orthorhombic LuCrO3, at p = 3 GPa
functional: PBE0
remark: not the ground state
calculated band gap: 5.01 eV

ordered KCl0.5Br0.5 [C2/m, No. 12]
functional: hybrid DFT (HSE06)
calculated band gap: 5.84 eV

WSSe [P-3m1, No. 164], ε_[11-20] = -1%, uniaxial
functional: GFN1-xTB (tight binding)
hole mass (harmonic mean over directions): 0.744 m_e
energy relative to the unstrained cell: 1.094 meV/atom
uniaxial stress, positive in tension: -1.975 GPa

w-BN [P6_3mc, No. 186], -3% equibiaxial strain in (0001)
functional: DFT (PBE)
energy relative to the unstrained cell: 38.51 meV/atom
mean in-plane stress, positive in tension: -36.19 GPa